Relaxed structures from a DFT study of these cases:
- an O vacancy with added 2 H near the interface of Al2O3 on GaN(0001)
- an O vacancy near the interface of Al2O3 on GaN(0001)

They can include metastable forms and reference structures, such as a clean host or a free molecule. Learned potentials proposed many of the starting structures, and made any amorphous part.

A periodic cell (Al52Ga75H6N75O78, charge +2), relaxed in r2SCAN:
286
Lattice="11.4785 0 0 -0.4415 11.47 0 -0.3313 -0.3754 23.6772" pbc="T T T"
N 7.889 5.506 0.045
N 0.795 10.084 0.034
N 8.756 2.465 0.136
N 2.546 4.005 0.053
N 6.545 0.186 0.237
N 0.344 1.691 0.2
N 10.972 4.782 0.167
N 4.757 6.277 0.154
N 6.966 8.565 0.157
N 3.911 9.383 0.18
N 1.694 7.065 0.253
N 10.053 7.839 0.311
N 9.165 10.893 0.285
Ga 5.175 1.494 0.691
Ga 2.157 2.207 0.719
Ga 7.378 3.752 0.7
Ga 10.486 3.004 0.809
Ga 4.322 4.486 0.757
Ga 1.249 5.246 0.817
Ga 9.59 6.011 0.839
Ga 6.568 6.759 0.779
Ga 3.491 7.585 0.821
Ga 5.674 9.841 0.837
Ga 2.545 10.632 0.756
Ga 10.971 11.34 0.81
Ga 8.308 0.735 0.867
Ga 0.352 8.357 0.852
Ga 8.687 9.093 0.902
N 5.185 1.454 2.665
N 2.111 2.212 2.675
N 10.502 2.977 2.744
N 7.395 3.739 2.682
N 4.307 4.499 2.708
N 1.234 5.268 2.749
N 6.531 6.793 2.732
N 2.538 10.629 2.708
N 10.953 11.378 2.745
N 8.287 0.698 2.786
N 9.613 6.021 2.773
N 3.439 7.571 2.752
N 0.355 8.333 2.777
N 8.72 9.096 2.816
N 5.646 9.862 2.766
Ga 3.43 0.944 3.345
Ga 5.639 3.226 3.342
Ga 6.506 0.191 3.375
Ga 0.353 1.7 3.371
Ga 8.722 2.491 3.385
Ga 2.552 3.983 3.373
Ga 10.946 4.756 3.402
Ga 7.837 5.508 3.378
Ga 4.763 6.282 3.365
Ga 1.677 7.05 3.402
Ga 10.056 7.811 3.405
Ga 6.952 8.574 3.415
Ga 3.868 9.363 3.378
Ga 0.793 10.116 3.41
Ga 9.176 10.888 3.41
N 6.505 0.185 5.319
N 3.413 0.939 5.299
N 0.335 1.695 5.321
N 8.724 2.476 5.335
N 5.633 3.231 5.296
N 2.532 3.987 5.326
N 7.834 5.521 5.326
N 4.749 6.293 5.316
N 1.656 7.044 5.345
N 10.05 7.811 5.349
N 3.858 9.357 5.326
N 0.773 10.105 5.348
N 10.932 4.755 5.351
N 6.952 8.588 5.355
N 9.169 10.881 5.352
Ga 5.175 1.454 5.943
Ga 4.307 4.505 5.933
Ga 11.376 -0.085 5.986
Ga 8.274 0.685 5.963
Ga 2.092 2.202 5.97
Ga 10.494 2.966 5.977
Ga 7.392 3.743 5.965
Ga 1.214 5.265 5.992
Ga 9.596 6.028 5.974
Ga 6.516 6.799 5.965
Ga 3.421 7.568 5.957
Ga 0.333 8.319 5.989
Ga 8.729 9.091 5.982
Ga 5.624 9.873 5.965
Ga 2.535 10.63 5.967
N -0.102 -0.101 7.937
N 8.268 0.673 7.914
N 5.155 1.458 7.887
N 2.074 2.199 7.93
N 10.491 2.954 7.936
N 7.388 3.745 7.919
N 4.297 4.515 7.879
N 9.58 6.025 7.925
N 6.514 6.816 7.915
N 3.407 7.572 7.91
N 0.325 8.305 7.942
N 8.734 9.083 7.934
N 5.614 9.886 7.916
N 2.516 10.626 7.913
N 1.195 5.264 7.965
Ga 6.487 0.215 8.547
Ga 8.711 2.453 8.539
Ga 5.609 3.232 8.512
Ga 2.55 3.981 8.523
Ga 4.744 6.3 8.502
Ga 6.949 8.617 8.533
Ga 3.844 9.363 8.53
Ga 3.408 0.929 8.556
Ga 0.317 1.666 8.598
Ga 10.878 4.75 8.567
Ga 7.819 5.533 8.569
Ga 1.657 7.058 8.581
Ga 10.042 7.789 8.59
Ga 0.768 10.081 8.581
Ga 9.163 10.875 8.56
N 4.745 6.317 10.439
N 6.449 0.279 10.498
N 3.379 0.919 10.513
N 8.702 2.454 10.482
N 5.593 3.248 10.453
N 2.572 3.974 10.484
N 10.839 4.745 10.541
N 7.78 5.542 10.545
N 6.935 8.668 10.485
N 3.828 9.377 10.478
N 0.773 10.017 10.537
N 9.169 10.873 10.503
N 0.299 1.627 10.594
N 1.677 7.031 10.587
N 10.039 7.758 10.553
Ga 7.359 3.72 11.047
Ga 1.19 5.206 10.976
Ga 5.589 9.967 11.042
Ga 2.083 2.198 11.111
Ga 10.439 2.929 11.117
Ga 4.338 4.548 11.064
Ga 6.472 6.87 11.091
Ga 3.468 7.6 11.09
Ga 8.73 9.107 11.094
Ga 8.25 0.667 11.167
Ga 5.095 1.524 11.181
Ga 0.31 8.252 11.247
Ga 2.5 10.61 11.155
Ga -0.558 11.254 11.227
Ga 9.513 6.021 11.276
H 8.286 0.55 12.693
O 1.047 4.965 12.803
O 7.27 3.369 12.877
O 4.756 4.761 12.937
O 6.497 7.354 12.905
O 3.951 7.584 12.916
O 8.965 8.928 12.934
O 5.266 10.152 12.874
O 4.667 1.96 13.002
O 1.848 2.382 12.954
O -0.327 10.597 13.003
O 2.475 10.819 13.038
O 10.372 3.001 13.065
O 9.017 6.121 13.164
O 0.2 7.852 13.168
Al 0.553 3.466 13.698
Al 8.084 7.617 13.691
Al 5.298 8.582 13.713
Al 5.602 3.311 13.776
Al 8.703 2.952 13.873
Al 4.083 6.103 13.857
Al 0.852 6.356 13.865
Al 10.481 9.167 14.033
Al 4.022 10.985 13.987
Al 1.025 11.131 14.15
Al 2.978 2.33 14.342
O 2.451 6.184 14.619
O 8.553 1.348 14.667
O 0.281 0.85 14.868
O -0.236 5.332 14.867
Al 9.423 5.767 14.933
O 6.826 8.59 14.901
O 4.186 9.405 14.968
O 5.502 0.469 15.053
O 3.065 0.696 15.133
O 4.172 3.473 15.066
O 9.626 7.672 15.105
Al 10.037 0.53 15.2
O 6.68 3.004 15.246
O 9.008 4.056 15.179
O 9.356 10.262 15.176
O 1.406 3.091 15.263
O 0.648 9.776 15.285
O 4.796 6.578 15.433
Al 6.985 1.194 15.594
O 7.538 5.967 15.693
Al 7.888 9.654 15.952
Al 6.454 7.285 16.194
Al 7.509 4.231 16.298
Al 3.002 6.407 16.28
Al 0.597 1.86 16.399
Al 4.446 0.841 16.534
Al 0.002 5.011 16.598
O 7.222 11.128 16.574
O 10.277 1.496 16.66
Al 4.093 9.161 16.669
Al 4.43 3.819 16.788
H 2.879 8.01 16.848
O 1.181 6.326 16.874
O 9.931 5.916 16.969
Al 9.623 7.705 17.004
Al 0.511 10.142 16.99
O 7.945 8.274 17.078
O 6.107 1.476 17.226
O 3.736 2.295 17.439
O 6.002 4.457 17.416
O 5.352 8.108 17.397
O 1.205 0.467 17.464
O 0.137 3.473 17.477
O 3.361 5.116 17.459
O 10.616 9.107 17.49
O 3.93 10.733 17.454
O 8.63 3.866 17.748
H 1.288 6.521 17.836
Al 9.653 2.457 17.963
Al 7.153 0.436 18.096
O 1.559 9.761 18.463
O 8.547 1.24 18.735
Al 9.128 5.392 18.664
O 9.71 7.274 19.026
Al 5.093 7.707 19.113
Al 1.525 -0.11 19.233
Al 3.55 2.371 19.228
Al 5.994 4.687 19.22
Al 10.17 9.248 19.249
Al 3 5.277 19.341
Al 4.038 10.657 19.338
O 5.855 10.879 19.258
O 10.725 2.123 19.407
Al 0.349 3.506 19.394
O 2.187 3.584 19.365
O 10.787 4.996 19.366
O 4.706 6.025 19.427
O 1.671 6.609 19.372
O 3.724 8.805 19.385
O 8.623 10.185 19.39
O 3.249 0.609 19.491
O -0.633 10.95 19.461
Al 1.927 8.428 19.646
Al 9.872 0.499 19.693
O 4.971 3.302 19.737
O 7.625 5.243 19.706
Al -0.222 6.671 19.886
Al 7.051 9.784 19.916
O 6.514 8.163 19.958
O 0.123 8.464 20.112
O 1.602 -0.308 21.165
O 0.546 3.665 21.296
O 3.084 5.127 21.253
O 3.932 10.643 21.272
O 9.355 0.659 21.423
O 6.778 2.066 21.368
O 3.434 2.27 21.435
O 5.861 4.809 21.545
O 2.051 8.617 21.461
Al 5.34 2.972 21.643
O 9 3.854 21.582
O 10.749 6.289 21.578
Al 3.142 0.45 21.745
Al 7.652 5.159 21.68
O 8.018 6.951 21.733
O 4.832 7.665 21.719
O 9.995 9.251 21.697
O 7.205 9.821 21.676
Al 0.482 9.573 21.783
Al 8.382 2.14 21.939
Al 2.253 3.649 21.851
Al 6.637 8.105 21.909
Al 10.623 4.503 21.995
Al 4.502 5.914 21.976
Al 3.662 9.016 22.012
Al 8.762 10.499 22.15
Al 9.617 7.528 22.178
H 6.266 -0.216 22.894
H -0.022 1.295 22.856
H 1.361 6.721 22.911
N 5.274 2.881 23.646
N 3.099 0.53 23.663

A periodic cell (Al52Ga75H6N75O78, charge +2), relaxed in r2SCAN:
286
Lattice="11.4785 0 0 -0.4415 11.47 0 -0.3313 -0.3754 23.6772" pbc="T T T"
N 7.881 5.499 0.041
N 0.785 10.075 0.032
N 8.748 2.457 0.135
N 2.54 3.999 0.053
N 6.538 0.178 0.232
N 0.337 1.683 0.196
N 10.964 4.775 0.166
N 4.749 6.269 0.152
N 6.959 8.555 0.153
N 3.901 9.376 0.174
N 1.687 7.058 0.251
N 10.045 7.829 0.313
N 9.156 10.882 0.287
Ga 5.169 1.488 0.686
Ga 2.15 2.2 0.716
Ga 7.371 3.745 0.696
Ga 10.48 2.996 0.804
Ga 4.315 4.479 0.755
Ga 1.241 5.24 0.815
Ga 9.582 6.001 0.837
Ga 6.56 6.75 0.774
Ga 3.484 7.578 0.817
Ga 5.666 9.832 0.83
Ga 2.538 10.625 0.75
Ga 10.964 11.332 0.805
Ga 8.301 0.727 0.865
Ga 0.344 8.349 0.851
Ga 8.678 9.082 0.901
N 5.183 1.448 2.66
N 2.109 2.206 2.672
N 10.501 2.97 2.739
N 7.392 3.732 2.677
N 4.305 4.492 2.706
N 1.232 5.262 2.747
N 6.528 6.785 2.728
N 3.437 7.564 2.748
N 2.536 10.623 2.703
N 10.952 11.372 2.74
N 8.286 0.691 2.784
N 9.611 6.013 2.771
N 0.353 8.327 2.775
N 8.718 9.088 2.815
N 5.644 9.855 2.76
Ga 3.428 0.938 3.34
Ga 5.637 3.22 3.337
Ga 6.504 0.184 3.369
Ga 0.351 1.693 3.366
Ga 8.722 2.485 3.378
Ga 2.55 3.977 3.37
Ga 10.944 4.749 3.4
Ga 7.835 5.501 3.373
Ga 4.761 6.276 3.361
Ga 1.675 7.044 3.399
Ga 10.056 7.804 3.402
Ga 6.95 8.566 3.409
Ga 3.865 9.357 3.372
Ga 0.792 10.11 3.406
Ga 9.177 10.881 3.403
N 6.509 0.178 5.314
N 3.415 0.934 5.293
N 0.339 1.69 5.317
N 8.729 2.473 5.327
N 5.635 3.226 5.292
N 2.534 3.982 5.323
N 10.936 4.748 5.349
N 7.837 5.515 5.32
N 4.751 6.288 5.312
N 1.659 7.04 5.344
N 10.055 7.805 5.345
N 6.957 8.581 5.348
N 3.859 9.352 5.32
N 0.777 10.101 5.345
N 9.178 10.875 5.345
Ga 8.283 0.68 5.948
Ga 5.176 1.448 5.935
Ga 4.309 4.499 5.929
Ga 11.383 -0.088 5.986
Ga 2.095 2.197 5.966
Ga 10.5 2.959 5.975
Ga 7.396 3.737 5.957
Ga 1.218 5.26 5.989
Ga 9.6 6.023 5.968
Ga 6.519 6.791 5.958
Ga 3.426 7.564 5.953
Ga 0.337 8.316 5.986
Ga 8.735 9.086 5.974
Ga 5.627 9.863 5.952
Ga 2.538 10.627 5.965
N -0.087 -0.099 7.94
N 8.289 0.669 7.894
N 5.161 1.451 7.88
N 2.081 2.196 7.926
N 10.503 2.947 7.936
N 7.396 3.739 7.91
N 4.302 4.509 7.876
N 9.586 6.022 7.919
N 6.523 6.807 7.907
N 3.417 7.569 7.907
N 0.333 8.306 7.94
N 8.747 9.081 7.926
N 5.622 9.872 7.901
N 2.525 10.626 7.913
N 1.203 5.262 7.964
Ga 6.508 0.203 8.506
Ga 8.72 2.448 8.529
Ga 5.618 3.227 8.499
Ga 2.556 3.973 8.524
Ga 4.753 6.294 8.498
Ga 6.963 8.606 8.516
Ga 3.851 9.362 8.525
Ga 3.411 0.931 8.559
Ga 0.334 1.666 8.611
Ga 10.883 4.746 8.558
Ga 7.827 5.526 8.564
Ga 1.666 7.059 8.572
Ga 10.052 7.785 8.585
Ga 0.778 10.081 8.587
Ga 9.178 10.873 8.555
N 6.493 0.255 10.44
N 5.604 3.239 10.44
N 4.758 6.309 10.438
N 3.388 0.933 10.518
N 8.711 2.451 10.47
N 2.576 3.971 10.489
N 10.845 4.744 10.528
N 7.79 5.534 10.54
N 10.053 7.754 10.549
N 6.96 8.653 10.466
N 3.84 9.38 10.477
N 0.788 10.022 10.547
N 9.194 10.872 10.499
N 0.324 1.634 10.62
N 1.688 7.04 10.574
Ga 7.366 3.714 11.045
Ga 1.196 5.216 10.951
Ga 5.62 9.955 10.997
Ga 5.153 1.484 11.116
Ga 10.444 2.93 11.106
Ga 4.346 4.537 11.051
Ga 6.488 6.866 11.086
Ga 3.48 7.598 11.082
Ga 8.749 9.106 11.086
Ga 8.269 0.661 11.15
Ga 2.101 2.211 11.174
Ga 0.323 8.256 11.242
Ga 2.512 10.623 11.166
Ga -0.54 11.261 11.245
Ga 9.521 6.018 11.272
H 8.296 0.561 12.677
O 1.019 5.024 12.772
O 5.333 10.176 12.827
O 7.256 3.361 12.873
O 4.723 4.672 12.939
O 6.507 7.368 12.895
O 3.971 7.565 12.905
O 8.988 8.945 12.928
O 4.902 1.675 12.972
O 1.845 2.488 13.032
O -0.3 10.639 13.028
O 2.506 10.897 13.048
O 10.34 3.023 13.051
O 9.016 6.13 13.158
O 0.216 7.891 13.172
Al 0.464 3.585 13.705
Al 8.096 7.637 13.682
Al 5.295 8.616 13.693
Al 5.576 3.193 13.754
Al 4.106 6.074 13.837
Al 4.141 11.175 13.82
Al 8.679 2.943 13.866
Al 0.86 6.394 13.859
Al 10.499 9.198 14.038
Al 1.061 11.174 14.194
Al 2.736 2.43 14.574
O 2.462 6.16 14.598
O 8.522 1.345 14.673
O -0.247 5.311 14.816
O 0.256 0.879 14.905
Al 9.408 5.766 14.931
O 6.836 8.593 14.893
O 4.212 9.461 14.904
O 5.466 0.473 15.126
O 4.129 3.415 15.064
O 9.634 7.668 15.101
Al 10.008 0.53 15.207
O 2.95 0.783 15.209
O 8.996 4.046 15.172
O 9.348 10.262 15.181
O 6.643 2.998 15.253
O 1.245 3.195 15.345
O 0.65 9.8 15.3
O 4.804 6.545 15.423
Al 6.963 1.197 15.634
O 7.544 5.964 15.697
Al 7.881 9.654 15.966
Al 6.453 7.284 16.179
Al 7.498 4.228 16.292
Al 3.016 6.393 16.261
Al 0.504 1.841 16.467
Al 0.021 4.939 16.548
Al 4.393 0.835 16.55
Al 4.097 9.186 16.592
O 7.207 11.128 16.594
O 10.206 1.462 16.698
Al 4.447 3.802 16.789
O 1.185 6.273 16.835
H 2.881 8.013 16.791
O 9.957 5.888 16.949
Al 9.626 7.683 16.996
Al 0.499 10.14 17.009
O 7.945 8.26 17.075
O 6.084 1.483 17.263
O 3.712 2.301 17.45
O 6.002 4.457 17.417
O 3.364 5.098 17.443
O 5.335 8.122 17.365
O 3.892 10.719 17.449
O 1.159 0.466 17.502
O 0.069 3.439 17.521
O 10.609 9.093 17.491
O 8.611 3.86 17.745
H 1.264 6.484 17.795
Al 9.617 2.45 18.002
Al 7.126 0.433 18.121
O 1.542 9.761 18.48
Al 9.123 5.381 18.655
O 8.512 1.237 18.777
O 9.699 7.251 19.008
Al 5.075 7.705 19.08
Al 3.529 2.368 19.241
Al 5.983 4.688 19.222
Al 10.151 9.232 19.247
Al 1.499 -0.119 19.259
Al 2.986 5.269 19.328
Al 4.006 10.635 19.329
O 5.826 10.856 19.258
O 10.7 2.1 19.439
Al 0.322 3.489 19.42
O 2.162 3.58 19.362
O 10.757 4.974 19.396
O 4.691 6.024 19.41
O 1.65 6.595 19.351
O 3.704 8.785 19.391
O 8.601 10.168 19.381
O 3.228 0.602 19.493
O -0.657 10.928 19.485
Al 1.908 8.411 19.643
Al 9.847 0.477 19.708
O 4.954 3.304 19.735
O 7.618 5.234 19.704
Al -0.236 6.653 19.883
O 6.492 8.145 19.945
Al 7.029 9.765 19.909
O 0.103 8.445 20.11
O 1.585 -0.313 21.175
O 3.072 5.123 21.246
O 0.535 3.651 21.308
O 3.911 10.631 21.267
O 9.334 0.639 21.434
O 6.764 2.059 21.367
O 3.42 2.265 21.429
O 5.85 4.807 21.538
O 2.031 8.603 21.459
Al 5.33 2.969 21.639
O 8.988 3.843 21.584
O 10.741 6.283 21.581
Al 3.132 0.442 21.742
Al 7.643 5.151 21.673
O 8.009 6.943 21.728
O 4.82 7.656 21.724
O 9.979 9.238 21.698
O 7.189 9.803 21.669
Al 0.465 9.561 21.782
Al 8.369 2.128 21.938
Al 2.244 3.646 21.853
Al 6.622 8.09 21.903
Al 10.609 4.497 21.993
Al 4.489 5.908 21.973
Al 3.647 9.004 22.003
Al 9.607 7.517 22.18
Al 8.743 10.481 22.154
H 6.26 -0.222 22.889
H -0.028 1.287 22.852
H 1.352 6.715 22.909
N 5.265 2.875 23.642
N 3.093 0.525 23.659

A periodic cell (Al52Ga75H6N75O78, charge +2), relaxed in r2SCAN:
286
Lattice="11.4785 0 0 -0.4415 11.47 0 -0.3313 -0.3754 23.6772" pbc="T T T"
N 7.868 5.469 0.047
N 0.781 10.033 0.031
N 8.744 2.426 0.144
N 2.536 3.962 0.057
N 4.741 6.232 0.143
N 6.953 8.528 0.147
N 6.537 0.15 0.236
N 0.335 1.651 0.199
N 10.955 4.747 0.182
N 3.899 9.341 0.173
N 1.684 7.023 0.254
N 10.038 7.798 0.31
N 9.149 10.846 0.283
Ga 5.165 1.455 0.688
Ga 2.152 2.163 0.714
Ga 7.367 3.713 0.699
Ga 2.535 10.59 0.745
Ga 10.478 2.966 0.805
Ga 4.31 4.447 0.755
Ga 1.24 5.206 0.813
Ga 9.575 5.975 0.839
Ga 6.55 6.726 0.766
Ga 3.483 7.546 0.812
Ga 0.339 8.313 0.847
Ga 5.663 9.804 0.824
Ga 10.96 11.297 0.794
Ga 8.301 0.696 0.865
Ga 8.672 9.05 0.898
N 5.189 1.427 2.668
N 2.117 2.183 2.677
N 10.507 2.947 2.746
N 7.398 3.711 2.686
N 4.311 4.471 2.712
N 1.24 5.24 2.75
N 6.53 6.767 2.727
N 3.442 7.544 2.749
N 2.542 10.603 2.705
N 10.957 11.35 2.737
N 8.291 0.67 2.788
N 9.614 5.994 2.776
N 0.359 8.305 2.776
N 8.723 9.069 2.815
N 5.648 9.838 2.761
Ga 3.437 0.916 3.345
Ga 5.642 3.199 3.341
Ga 6.51 0.165 3.37
Ga 0.36 1.671 3.365
Ga 8.729 2.464 3.38
Ga 2.557 3.955 3.37
Ga 10.952 4.729 3.394
Ga 7.839 5.483 3.37
Ga 4.765 6.256 3.359
Ga 1.682 7.023 3.397
Ga 10.062 7.786 3.397
Ga 6.954 8.55 3.406
Ga 3.872 9.338 3.371
Ga 0.8 10.09 3.402
Ga 9.184 10.862 3.401
N 6.521 0.172 5.32
N 3.435 0.925 5.308
N 0.36 1.68 5.322
N 8.744 2.46 5.336
N 5.649 3.215 5.303
N 2.551 3.972 5.329
N 10.954 4.738 5.347
N 7.852 5.507 5.321
N 4.764 6.279 5.315
N 1.675 7.029 5.345
N 10.073 7.799 5.343
N 6.971 8.578 5.349
N 3.873 9.344 5.325
N 0.795 10.093 5.346
N 9.193 10.87 5.348
Ga 4.324 4.492 5.931
Ga 6.534 6.788 5.948
Ga 8.293 0.668 5.954
Ga 5.196 1.439 5.951
Ga 2.116 2.19 5.973
Ga 10.518 2.952 5.969
Ga 7.412 3.729 5.954
Ga 1.235 5.251 5.987
Ga 9.62 6.016 5.956
Ga 3.439 7.557 5.955
Ga 0.356 8.309 5.984
Ga 8.754 9.079 5.966
Ga 5.639 9.86 5.956
Ga 2.555 10.618 5.972
Ga -0.518 11.373 5.984
N -0.057 -0.098 7.943
N 8.298 0.664 7.911
N 5.191 1.455 7.911
N 2.115 2.201 7.944
N 10.53 2.95 7.936
N 7.423 3.741 7.914
N 4.327 4.512 7.886
N 9.621 6.026 7.906
N 6.547 6.817 7.897
N 3.436 7.572 7.912
N 0.365 8.31 7.941
N 8.78 9.086 7.918
N 5.64 9.884 7.91
N 2.55 10.63 7.929
N 1.23 5.26 7.965
Ga 8.75 2.444 8.514
Ga 5.645 3.24 8.506
Ga 2.581 3.986 8.537
Ga 7.861 5.542 8.533
Ga 4.779 6.304 8.491
Ga 6.992 8.621 8.498
Ga 3.877 9.362 8.539
Ga 9.207 10.877 8.548
Ga 6.524 0.199 8.553
Ga 3.44 0.93 8.57
Ga 0.361 1.669 8.6
Ga 10.912 4.754 8.558
Ga 1.687 7.055 8.58
Ga 10.085 7.789 8.576
Ga 0.806 10.08 8.599
N 4.797 6.331 10.426
N 7.01 8.685 10.432
N 6.498 0.258 10.527
N 8.753 2.45 10.462
N 5.65 3.272 10.468
N 2.614 3.992 10.517
N 10.873 4.76 10.532
N 7.838 5.558 10.501
N 10.099 7.768 10.538
N 3.87 9.384 10.491
N 9.234 10.9 10.491
N 3.427 0.945 10.555
N 0.362 1.652 10.616
N 1.708 7.031 10.578
N 0.826 10.032 10.568
Ga 7.442 3.747 10.976
Ga 1.214 5.222 11.005
Ga 6.538 6.891 11.044
Ga 5.165 1.533 11.131
Ga 2.127 2.228 11.145
Ga 10.486 2.949 11.086
Ga 4.381 4.584 11.071
Ga 3.496 7.595 11.091
Ga 8.8 9.126 11.057
Ga 5.652 9.918 11.061
Ga 8.312 0.667 11.161
Ga 2.554 10.621 11.193
Ga -0.502 11.28 11.249
Ga 9.55 6.049 11.27
Ga 0.362 8.257 11.269
H 8.373 0.595 12.693
O 7.428 3.464 12.847
O 1.016 4.959 12.827
O 6.616 7.414 12.803
O 3.878 7.53 12.898
O 9.111 9.023 12.889
O 5.367 9.97 12.892
O 4.798 2.128 13.003
O 10.439 2.993 13.044
O 4.787 4.796 12.972
O -0.238 10.747 13.045
O 1.962 2.406 13.069
O 9.016 6.198 13.131
O 2.585 10.928 13.091
O 0.301 7.91 13.196
Al 5.819 3.486 13.625
Al 8.157 7.763 13.633
Al 0.599 3.43 13.71
Al 8.825 2.994 13.848
Al 5.35 8.344 13.808
Al 4.057 6.117 13.931
Al 0.878 6.372 13.914
Al 4.158 10.721 13.946
Al 3.374 2.176 14.136
Al 10.575 9.27 14.064
Al 1.506 -0.152 14.234
O 8.487 1.446 14.679
O 2.475 5.937 14.686
O -0.354 5.521 14.843
O 6.977 8.655 14.84
O 0.225 1.087 14.871
Al 9.358 5.86 14.901
O 5.341 0.5 14.979
O 5.19 6.847 15.004
O 4.224 9.319 14.987
O 9.605 7.746 15.111
Al 9.987 0.592 15.198
O 2.883 0.824 15.211
O 6.499 3.124 15.248
O 3.822 3.56 15.245
O 9.054 4.071 15.196
O 9.372 10.336 15.157
O 0.605 9.921 15.301
Al 6.877 1.207 15.537
O 1.079 3.495 15.479
O 7.601 5.973 15.751
Al 7.922 9.704 15.946
Al 2.438 4.719 16.011
Al 6.52 7.351 16.137
Al 7.533 4.258 16.339
Al 4.273 0.695 16.524
Al 0.471 1.814 16.539
Al -0.265 4.755 16.478
O 7.13 11.162 16.494
Al 3.899 8.959 16.655
O 10.172 1.344 16.756
Al 4.663 3.515 16.901
O 1.155 5.693 16.898
H 2.539 8.148 16.85
O 9.883 5.898 17.017
Al 9.598 7.687 17.014
O 6.04 1.519 17.145
O 7.938 8.334 17.093
Al 0.54 10.091 17.05
O 5.291 7.995 17.327
O 3.861 10.625 17.417
O 1.155 0.438 17.526
O 3.705 2.103 17.502
O 6.08 4.415 17.486
O 3.41 4.718 17.506
O 10.639 9.048 17.512
O -0.108 3.308 17.586
H 1.362 6.169 17.721
O 8.629 3.823 17.758
Al 7.067 0.441 18.049
Al 9.614 2.397 18.039
O 1.534 9.767 18.559
Al 9.105 5.364 18.695
O 8.452 1.194 18.767
Al 5.058 7.629 19.036
O 9.679 7.239 19.062
O 5.792 10.845 19.197
Al 1.459 -0.149 19.318
Al 3.489 2.293 19.273
Al 5.968 4.658 19.286
Al 2.976 5.167 19.286
O 1.645 6.522 19.327
Al 10.14 9.18 19.28
Al 3.968 10.568 19.3
O 2.091 3.463 19.405
O 10.72 4.923 19.446
O 4.66 5.963 19.406
O 3.705 8.725 19.376
O 8.577 10.125 19.373
O 10.631 2.032 19.525
Al 0.256 3.42 19.48
O -0.691 10.888 19.514
O 3.202 0.537 19.557
Al 1.914 8.338 19.617
Al 9.784 0.411 19.712
O 4.929 3.242 19.719
O 7.614 5.197 19.738
Al -0.226 6.604 19.882
O 6.458 8.115 19.922
Al 6.987 9.743 19.875
O 0.111 8.395 20.123
O 3.06 5.053 21.232
O 1.117 11.119 21.217
O 3.917 10.572 21.264
O 9.283 0.587 21.442
O 6.749 2.025 21.377
O 3.424 2.22 21.447
O 0.504 3.596 21.352
O 5.834 4.758 21.516
O 2.037 8.546 21.451
Al 5.306 2.917 21.645
O 8.971 3.808 21.61
O 10.744 6.251 21.596
O 7.155 9.771 21.645
Al 3.134 0.385 21.729
Al 7.632 5.114 21.686
O 7.991 6.909 21.733
O 4.814 7.605 21.728
O 9.958 9.195 21.685
Al 2.225 3.594 21.85
Al 0.468 9.501 21.775
Al 8.356 2.09 21.943
Al 6.605 8.056 21.881
Al 10.59 4.471 22.007
Al 4.466 5.861 21.956
Al 3.645 8.954 21.997
Al 8.713 10.431 22.147
Al 9.595 7.479 22.171
H 6.257 -0.251 22.893
H -0.026 1.258 22.855
H 1.348 6.682 22.911
N 3.095 0.487 23.66
N 5.262 2.843 23.652
